[DFT (r2SCAN)] Sc2Cu3Al5 (Cmc21): average net Bader charge per Sc atom = 1.50 e, average net Bader charge per Cu atom = -2.62 e, average net Bader charge per Al atom = 0.97 e
[r²SCAN+U] K2AgCoF6 (Immm): average net Bader charge per K atom = 0.91 e, average net Bader charge per Ag atom = 0.86 e, average net Bader charge per Co atom = 1.93 e, average net Bader charge per F atom = -0.77 e
[DFT (r2SCAN)] Ca3LaZn4 (P4/mmm): average net Bader charge per Ca atom = 1.30 e, average net Bader charge per La atom = 1.10 e, average net Bader charge per Zn atom = -1.25 e
[r²SCAN+U] NiMn4O8 (C2/m): average net Bader charge per Ni atom = 1.37 e, average net Bader charge per Mn atom = 1.90 e, average net Bader charge per O atom = -1.12 e
[r²SCAN+rVV10] Sr3ScP3 (P21/c): average net Bader charge per Sr atom = 1.43 e, average net Bader charge per Sc atom = 1.60 e, average net Bader charge per P atom = -1.97 e
[DFT (r2SCAN)] Ca2Ag4ZnAl3 (P-4m2): average net Bader charge per Ca atom = 1.43 e, average net Bader charge per Ag atom = -1.45 e, average net Bader charge per Zn atom = 0.00 e, average net Bader charge per Al atom = 0.98 e
[r²SCAN+rVV10] K3Y3TiS8 (R-3m): average net Bader charge per K atom = 0.81 e, average net Bader charge per Y atom = 2.02 e, average net Bader charge per Ti atom = 1.93 e, average net Bader charge per S atom = -1.31 e
[r²SCAN+rVV10] La2AuTe4 (P21/m): average net Bader charge per La atom = 1.72 e, average net Bader charge per Au atom = -0.41 e, average net Bader charge per Te atom = -0.76 e
[DFT (r2SCAN)] BaMgGe (P63/mmc): average net Bader charge per Ba atom = 1.22 e, average net Bader charge per Mg atom = 1.34 e, average net Bader charge per Ge atom = -2.56 e
[r²SCAN+rVV10] Rb2BeCl4 (P21/m): average net Bader charge per Rb atom = 0.87 e, average net Bader charge per Be atom = 1.72 e, average net Bader charge per Cl atom = -0.87 e
[DFT (r2SCAN)] K2C2O4 (Pbam): average net Bader charge per K atom = 0.88 e, average net Bader charge per C atom = 1.72 e, average net Bader charge per O atom = -1.30 e
[DFT (r2SCAN)] La3RhAuO (P21/m): average net Bader charge per La atom = 1.52 e, average net Bader charge per Rh atom = -1.73 e, average net Bader charge per Au atom = -1.46 e, average net Bader charge per O atom = -1.36 e
[DFT (r2SCAN)] YSc3Pt4 (P4/mmm): average net Bader charge per Y atom = 1.75 e, average net Bader charge per Sc atom = 1.68 e, average net Bader charge per Pt atom = -1.70 e
[r²SCAN+rVV10] ReTeSCl4 (I-4): average net Bader charge per Re atom = 1.13 e, average net Bader charge per Te atom = 1.23 e, average net Bader charge per S atom = -0.41 e, average net Bader charge per Cl atom = -0.49 e
[r²SCAN+rVV10] C15H14Cl2N2O2 (P-1): average net Bader charge per C atom = 0.28 e, average net Bader charge per H atom = 0.09 e, average net Bader charge per O atom = -1.21 e, average net Bader charge per N atom = -1.33 e, average net Bader charge per Cl atom = -0.24 e
[DFT (r2SCAN)] Pd12CuAu6 (R-3): average net Bader charge per Pd atom = 0.03 e, average net Bader charge per Cu atom = 0.30 e, average net Bader charge per Au atom = -0.10 e
[DFT (r2SCAN)] Ta5W6Mo (Immm): average net Bader charge per Ta atom = 0.70 e, average net Bader charge per W atom = -0.59 e, average net Bader charge per Mo atom = 0.06 e
[r²SCAN+rVV10] BaAgVTe3 (P21/m): average net Bader charge per Ag atom = 0.06 e, average net Bader charge per Ba atom = 1.38 e, average net Bader charge per V atom = 1.20 e, average net Bader charge per Te atom = -0.88 e
[DFT (r2SCAN)] Fe2Pd2Au (C2/m): average net Bader charge per Fe atom = 0.70 e, average net Bader charge per Pd atom = -0.40 e, average net Bader charge per Au atom = -0.61 e
[DFT (r2SCAN)] Ag4InGa2 (P1): average net Bader charge per Ag atom = -0.16 e, average net Bader charge per In atom = 0.38 e, average net Bader charge per Ga atom = 0.14 e
[r²SCAN+rVV10] trigonal FeGa2S4: average net Bader charge per Fe atom = 1.18 e, average net Bader charge per Ga atom = 1.28 e, average net Bader charge per S atom = -0.94 e
[DFT (r2SCAN)] CaPdPt (Imma): average net Bader charge per Ca atom = 1.40 e, average net Bader charge per Pd atom = -0.52 e, average net Bader charge per Pt atom = -0.88 e
[DFT (r2SCAN)] Ta4Cr3Mn (P4/mmm): average net Bader charge per Ta atom = 0.41 e, average net Bader charge per Cr atom = -0.30 e, average net Bader charge per Mn atom = -0.74 e
[DFT (r2SCAN)] Zn18Al11 (Cm): average net Bader charge per Zn atom = -0.28 e, average net Bader charge per Al atom = 0.45 e
[DFT (r2SCAN)] Mg3Rh3Zn2B (P-62m): average net Bader charge per Mg atom = 1.60 e, average net Bader charge per Rh atom = -1.09 e, average net Bader charge per Zn atom = -0.69 e, average net Bader charge per B atom = -0.15 e
[DFT (r2SCAN)] Ba2Pt2Sn (C2/c): average net Bader charge per Ba atom = 1.22 e, average net Bader charge per Pt atom = -1.16 e, average net Bader charge per Sn atom = -0.13 e
[r²SCAN+U] ScCrF5 (P21/c): average net Bader charge per Sc atom = 2.27 e, average net Bader charge per Cr atom = 1.61 e, average net Bader charge per F atom = -0.78 e
[DFT (r2SCAN)] ScMg8Pt6 (R-3): average net Bader charge per Sc atom = 1.63 e, average net Bader charge per Mg atom = 1.56 e, average net Bader charge per Pt atom = -2.35 e
[DFT (r2SCAN)] La2Rh5Ge4 (Fmmm): average net Bader charge per La atom = 1.64 e, average net Bader charge per Rh atom = -0.71 e, average net Bader charge per Ge atom = 0.07 e
[DFT (r2SCAN)] V3Mo3Ru (P21/m): average net Bader charge per V atom = 0.70 e, average net Bader charge per Mo atom = -0.23 e, average net Bader charge per Ru atom = -1.42 e
[DFT (r2SCAN)] Pd8Sb2Se (C2/m): average net Bader charge per Pd atom = -0.14 e, average net Bader charge per Sb atom = 0.64 e, average net Bader charge per Se atom = -0.16 e
[r²SCAN+U] Li4CuCo5O12 (C2): average net Bader charge per Li atom = 0.91 e, average net Bader charge per Cu atom = 1.43 e, average net Bader charge per Co atom = 1.55 e, average net Bader charge per O atom = -1.07 e